Formula, Method, Calculated smallest direct gap [eV]
antifluorite K₂S, LAK, 2.880